We ran PBEsol on surface V_Si on TiSi(101) (FeB prototype, Si/Ti termination) (unreconstructed, termination with the lowest surface energy) (remark: not checked against measurements) and found that its effective formation energy at 300 °C relative to the stoichiometric bulk crystal is 0.52 eV.